Simulation summary

ordered Cd$_{0.75}$Zn$_{0.25}$S$_{0.75}$Te$_{0.25}$ in Pm was studied in HSE, where its lowest zone-center optical phonon frequency (negative if imaginary) equals 44.44 cm-1.
In$_4$BiSb$_3$ in P$\bar{4}$3m was studied in LDA, where its lowest zone-center optical phonon frequency (negative if imaginary) equals 30.95 cm-1.
WRh$_2$Al in P4/mmm was studied in PET-MAD-S 1.6 (machine-learned potential), where its lowest zone-center optical phonon frequency (negative if imaginary) equals 124.0 cm-1.
Cs$_5$AgCl$_4$ in I4/mmm was studied in r²SCAN, where its lowest zone-center optical phonon frequency (negative if imaginary) equals 14.95 cm-1.
Cs$_2$SeI$_4$ in I4/mmm was studied in PET-MAD-S 1.6 (machine-learned potential), where its lowest zone-center optical phonon frequency (negative if imaginary) equals 13.36 cm-1.
Within r²SCAN, CaCu$_2$Se$_2$ in P$\bar{3}$m1 is found to have a lowest zone-center optical phonon frequency (negative if imaginary) of 50.23 cm-1.
CoCu$_4$In in F$\bar{4}$3m was studied in PET-OMat-S (machine-learned potential) (remark: not the ground state), where its lowest zone-center optical phonon frequency (negative if imaginary) equals 49.61 cm-1.
Within GGA-PBEsol, MnRh$_2$Ti in Fm$\bar{3}$m is found to have a lowest zone-center optical phonon frequency (negative if imaginary) of 187.8 cm-1.